crystal	symmetry	case	theory	net spin moment of the cell [μB]	largest spin moment on one atom [μB]
Hf2S10VZr2	No. 12	neutral S_i defect, 30-atom cell	HSEsol	2	1.633
keatite (SiO2)	P43212	Zn substituting for Si (site 1 of 2), 1 in 12	r2SCAN meta-GGA	2	0.417